Task: estimate the r2SCAN+SOC result for Pt$_{5}$Se$_{2}$S$_{2}$ (space group Pc) (remark: doubtful: it includes the strain energy of another functional's geometry).
Answer: energy of mixing from Pt5Se4 and Pt5S4 in the P21/c structure 5.869 meV/atom